Simulation summary

a-SiO2 (4.1 OH/nm²), dicarbonyl(cyclopentadienyl)cobalt adsorbed, 1.45 nm² supercell, gas pressure 10 Pa by transition-state theory on r2SCAN+rVV10 (remark: not checked against measurements; one patch of a glass that a learned potential made; the slab has a lower form) → lg θeq for molecular adsorption at 250 °C, with no reactions considered -4.9